Q: What does SevenNet-l3i5 (machine-learned potential) give for the (11-20) surface of layered LiCoO2 (R-3m) (5.6 Å film)?
A: The surface energy is 1.32 J/m2.

Q: What does DFT-PBEsol give for the Pb_In defect (site 1 of 3) in ordered In0.6Ga0.4As0.2Sb0.8 (R3m) (16.7% Pb doping)?
A: The lattice constant a is 4.450 Å, the lattice constant c is 55.26 Å, the mean distance from the doped site to its 4 nearest neighbours is 2.953 Å and the change in volume per atom is 1.781 %.

Task: estimate the hybrid DFT (HSE06) result for the (010) surface of Al3InN4 (Cm) (6.4 Å film).
Answer: electron affinity 3.36 eV

Task: estimate the PET-OMat-S (machine-learned potential) result for Ga2ZnLi2Na4 (Cm).
Answer: highest zone-centre vibration of the computed cell 289.2 cm⁻¹

Task: estimate the PW91 result for a (1 1 0) slab of InBi (indium bismuthide) (F-43m) (14.5 Å thin film).
Answer: work function 3.98 eV

Q: What does DFT (r2SCAN) give for the Pd4Se(0 0 1) surface (P-42_1c) (5.6 Å thin film)?
A: The density of states within about 0.2 eV of the Fermi level is 0.787 states/eV per atom.

Q: What does DFT (LDA) give for ZnSnSe2 (R3m)?
A: The hole mass (harmonic mean over directions) is 0.238 m_e.

Q: What does rev-vdW-DF2 give for the Mo2WC3(0 1 0) surface (Cm) (8.7 Å thin film) (remark: doubtful: it includes the strain energy of another functional's geometry)?
A: The surface energy is 3.93 J/m2.